Calculated properties

As₂La₂Pt (P6₃/mmc)
functional: r2SCAN
calculated VBM–CBM gap: 0.00 eV

Ga3Se3S (R-3m)
functional: SCAN
calculated VBM–CBM gap: 0.00 eV

CdMgSeTe (R3m)
functional: GW (G0W0 from HSE06)
calculated VBM–CBM gap: 2.30 eV

Ag₂CdS₃SiTe (Pm)
functional: LDA
calculated VBM–CBM gap: 0.25 eV